Computed values

r2SCAN predicts that a substitutional Si impurity at the Ga site (4-fold site) in SrFeGa$_4$ [Pmma] (substituted fraction x = 1/16) (remark: doubtful: a label or description may not fit the structure that was computed) has a net spin magnetisation per cell of 5.731 μ_B. WC gives Ti$_{10}$Ga$_6$N [P$\bar{3}$1m] (remark: doubtful: it includes the strain energy of another functional's geometry) an E$_f$ of -0.67 eV atom⁻¹.